Simulation summary

At the r2SCAN level, a neutral Zr interstitial in ScZr4N [P-1] (36-atom cell) shows a density of states within about 0.4 eV of the Fermi level of 0.840 states/eV per atom.